First-principles data

Formula, Space group, System, Theory, Remark, Result
ZnSe, -, "In–Li defect pair (In_Zn–Li_Zn), charge 0, Cs symmetry, local vibrational mode: the 3rd highest of 3, mainly a stretch of Se-Li", DFT (r2SCAN), -, ν_harm 367 cm⁻¹; harmonic wavenumber for a supercell of 64 lattice sites with single-k-point sampling 368 cm⁻¹; ω_harm (⁶Li substituted for ⁷Li at the defect Li) 395 cm⁻¹
hydroxylated monoclinic HfO2(-111) slab carrying 2.3 bridging and 2.3 terminal OH groups per square nanometer, -, "band of the bend of OH bonded to two Hf (the 2nd highest in wavenumber of 7 such; one mode per cell) at the reacting site before the step O-H* + O-Hf(OH)3* → (O)2Hf(OH)2* + H2O (earlier: HfCl4 binds at O-H and loses Cl as HCl, then H2O replaces the grafted group's Cl with OH, releasing HCl (three times)), cell area 1.3 nm²", DFT-PBEsol, such values missed their lab check in r2SCAN+rVV10, ν̃_harm 1038 cm⁻¹
β-Si3N4(0001) with NH2 and NH coverages of 6.0 and 6.0 nm⁻², -, "band of the symmetric Si-N stretch of NH bonded to two Si (mixed with the rock of CH3 bonded to Si; symmetric Si-C stretch of CH3 bonded to Si; one mode per cell) at the reacting site after the step N-H* + SiMe3Cl → N-SiMe2Cl* + CH4, cell area 1.5 nm²", r²SCAN+rVV10, "such values missed their lab check in r2SCAN+rVV10; the product may have lower forms; less sure, as it couples to atoms that were held", ν̃_harm 721 cm⁻¹
"hydroxylated α-Al2O3(0001), with 15.3 bridging OH per nm²", -, "band of the Al-O stretch of OH bonded to two Al (one mode per cell) at the reacting site before the step O-HfCl3* + H2O → O-HfCl2(OH)* + HCl (earlier: HfCl4 binds at O-H and loses Cl as HCl), 1.4 nm² cell", DFT-PBEsol, "such values missed their lab check in r2SCAN+rVV10; less sure, as it couples to atoms that were held", ν̃_harm 674 cm⁻¹
zircon-type HfSiO4, -, "N–Y defect pair (N_O–Y_Hf), charge 0, Cs symmetry, local vibrational mode: the only one, mainly a stretch of Si-N, in a phonon gap", PBEsol at r²SCAN's lattice, "its lab check passed, but had no case like this", ν_harm 862 cm⁻¹
wurtzite GaN, P63mc, "Al on Ga's site next to a vacancy of Ga, charge -1, C1 symmetry, local vibrational mode: the highest of 5, mainly a stretch of N-Al", HSE06 at r²SCAN's lattice, -, ν_harm 836 cm⁻¹
GaP, -, "Mg–O defect pair (Mg_Ga–O_P), charge -2, Cs symmetry, local vibrational mode: the 4th highest of 4, in a phonon gap", DFT (r2SCAN), "its lab check passed, but had no case like this", ν_harm 286 cm⁻¹; harmonic wavenumber after ¹⁶O → ¹⁸O isotopic substitution of the defect's oxygen 285 cm⁻¹; harmonic frequency with ²⁶Mg replacing ²⁴Mg at the defect's Mg site 284 cm⁻¹
(101)-oriented alpha-cristobalite SiO2 with 4.9 Q3 Si-OH surface sites per nm², -, "band of the symmetric Si-C stretch of CH3 bonded to Si (mixed with the Si-O stretch of O bonded to C and Si; motion of the slab's own bonds; one mode per cell) at the reacting site after the step O-H* + SiMe3(OMe) → O-SiMe2(OMe)* + CH4, cell area 1.6 nm²", r²SCAN+rVV10, "such values missed their lab check in r2SCAN+rVV10; the product may have lower forms; less sure, as it couples to atoms that were held", ν̃_harm 598 cm⁻¹; ω_harm (D in place of H) 558 cm⁻¹
GaAs, -, "vacancy–H defect pair (Va_As–H_i), charge 0, Cs symmetry, local vibrational mode: the highest of 3, mainly a stretch of Ga-H", PBEsol at r²SCAN's lattice, the cell may be too small, harmonic wavenumber for a supercell of 64 lattice sites with single-k-point sampling 1764 cm⁻¹
wurtzite AlN, P63mc, "interstitial N next to interstitial N, charge +2, Cs symmetry, local vibrational mode: the 2nd highest of 4, shared by the defect's N and N", HSE06 at r²SCAN's lattice, -, ν_harm 1398 cm⁻¹
(OH + H)/Si(100)-(2×1) with one pair on every dimer and all pairs oriented alike along the row, -, "band of the rock of CH3 bonded to C (mixed with the C-C stretch of CH3 bonded to C; N-C stretch of CH2 bonded to C and N; the 2nd highest in wavenumber of 3 such; one mode per cell) at the reacting site after the step O-H* + Hf(NEtMe)4 → O-Hf(NEtMe)3* + HNEtMe, cell area 1.2 nm²", DFT-PBEsol, the product may have lower forms, ν̃_harm 878 cm⁻¹
amorphous InGaZnO4 with a surface OH density of 6.9 nm⁻², -, "band of the symmetric C-H stretch of CH3 bonded to C (2 modes per cell) at the reacting site before the step O-H* + O-SiH2(NEt2)* → (O)2SiH2* + HNEt2 (earlier: SiH2(NEt2)2 binds at O-H and loses NEt2 as HNEt2), cell area 1.2 nm²", DFT-PBEsol, "such values missed their lab check in r2SCAN+rVV10; one small patch, and a learned potential made the glass", harmonic freq. (intensity-weighted avg.) 2951 cm⁻¹
hydroxylated monoclinic ZrO2(-111) (bridging OH density 4.5 nm⁻²), -, "band of the Zr-O stretch of O bonded to Hf and Zr (mixed with the antisymmetric Zr-O stretch of O bonded to Hf and three Zr; one mode per cell) at the reacting site after the step O-HfCl3* + H2O → O-HfCl2(OH)* + HCl (earlier: HfCl4 binds at O-H and loses Cl as HCl), cell area 1.3 nm²", r²SCAN+rVV10, "such values missed their lab check in r2SCAN+rVV10; the product may have lower forms; less sure, as it couples to atoms that were held", ν̃_harm 605 cm⁻¹; ω_harm (D in place of H) 605 cm⁻¹
clean W(110) surface, -, "band of the symmetric C-H stretch of CH3 bonded to Si (one mode per cell) at the reacting site after the step SiMe3(NMe2) → SiMe3* + NMe2*, cell area 1.1 nm²", r²SCAN+rVV10, such values missed their lab check in r2SCAN+rVV10; the product may have lower forms, ν̃_harm 2988 cm⁻¹; anharmonic frequency (Morse estimate) 2860 cm⁻¹; ω_harm (D in place of H) 2146 cm⁻¹
CuAu-I ordered In0.5Ga0.5As, P-4m2, "Be–S defect pair (Be_Ga–S_As), In and Ga in alternate (001) planes (the real alloy is mostly random), charge 0, Cs symmetry, local vibrational mode: the highest of 3", PBEsol at r²SCAN's lattice, -, harmonic wavenumber for a supercell of 64 lattice sites with single-k-point sampling 447 cm⁻¹
4H-SiC, P63mc, "C on Si's site next to O on C's site, 4H polytype, charge +1, Cs symmetry, local vibrational mode: the 2nd highest of 3, mostly of atoms other than the defect's C and O, in a phonon gap", PBEsol at r²SCAN's lattice, "its lab check passed, but had no case like this", ν_harm 690 cm⁻¹
"Ru(0001) + 1/4 ML O (hcp hollows, 2×2)", -, "band of the antisymmetric C-H stretch of CH3 bonded to C (mixed with the antisymmetric C-H stretch of CH2 bonded to C and Zn; the lower in wavenumber of 2 such; 3 modes per cell) at the reacting site after the step ZnEt2 → ZnEt* + Et*, cell area 1.0 nm²", DFT-PBEsol, such values missed their lab check in r2SCAN+rVV10; the product may have lower forms, harmonic freq. (intensity-weighted avg.) 2996 cm⁻¹
bare Ir(111), -, "band of the bend of IrH bonded to 9 Ir (the higher in wavenumber of 2 such; one mode per cell) at the reacting site before the step Me* + H* → CH4 (earlier: CH4 dissociates at a bond to H), 1.0 nm² cell", DFT-PBEsol, such values missed their lab check in r2SCAN+rVV10, ν̃_harm 419 cm⁻¹
AlAs, -, "Be–H defect pair (Be_Al–H_i), charge 0, C3v symmetry, local vibrational mode: the highest of 5, mainly a stretch of As-H", DFT (r2SCAN), -, ν_harm 2113 cm⁻¹; harmonic wavenumber for a supercell of 64 lattice sites with single-k-point sampling 2105 cm⁻¹; harmonic LVM frequency ω after D-for-H substitution at the defect 1503 cm⁻¹
cubic In2O3, -, "Ga–Si defect pair (Ga_In–Si_In), charge +1, C1 symmetry, local vibrational mode: the 2nd highest of 4 found about its light atoms, mainly a stretch of O-Si", HSE06 at r²SCAN's lattice, "its lab check passed, but had no case like this", ν_harm 770 cm⁻¹
"dimerized Ge(100) slab (2×1 reconstruction, one terminal H per dimer atom)", -, "band of the rock of CH3 bonded to C (mixed with the rock of CH2 bonded to C and N; the 2nd highest in wavenumber of 3 such; one mode per cell) at the reacting site after the step Ge-H* + Hf(NEtMe)4 → Ge-Hf(NEtMe)3* + HNEtMe, cell area 1.3 nm²", r²SCAN+rVV10, the product may have lower forms, ν̃_harm 791 cm⁻¹; ω_harm (D in place of H) 586 cm⁻¹
alpha-quartz GeO2, P3121, "interstitial H, charge +1, C1 symmetry, local vibrational mode: the highest of 3, mainly a stretch of O-H", PBEsol at r²SCAN's lattice, "rough, as the stretch pulls hard on its neighbours", ν_harm 2866 cm⁻¹
wurtzite ZnO, P63mc, "S on O's site, charge 0, C3v symmetry, local vibrational mode: the highest of 2, 2-fold degenerate, in a phonon gap", HSE06 at r²SCAN's lattice, "its lab check passed, but had no case like this", ν_harm 368 cm⁻¹
ordered Hf0.5Zr0.5O2, Pc, "N–Y defect pair (N_O–Y_Zr), polar orthorhombic phase, Hf and Zr in alternate (001) planes, charge +1, at a 3-fold site of O, C1 symmetry, local vibrational mode: the only one, mainly a stretch of O-N", HSE06 at r²SCAN's lattice, "its lab check passed, but had no case like this", ν_harm 1148 cm⁻¹